zinc monoxide (ZnO), complex formed by Cu incorporated on the Zn sublattice and Li incorporated on the Zn sublattice, charge 0, spin 1, about Cs symmetry, nucleus: Cu with 4 O at 1.85 to 1.92 Å, part of the defect and with the most spin by r²SCAN on HSE06 geometries (remark: transition-metal guests' couplings missed their lab check; much of the isotropic part may be the PAW potential's error; the orbital term is left out, and may be large) -> isotropic hyperfine coupling constant a_iso for ⁶³Cu -193 MHz